Q: What does DFT (r2SCAN) give for Ga2CoTa [P4/mmm]?
A: The Co-projected spin moment magnitude from a calculation with spin-orbit coupling is 0.88 μ_B.

Task: estimate the DFT (r2SCAN) result for Eu2BiNbO6 [C2/m].
Answer: Eu-projected spin moment magnitude from a calculation with spin-orbit coupling 6.60 μ_B and net μ_spin (SOC) 13.86 μB per formula unit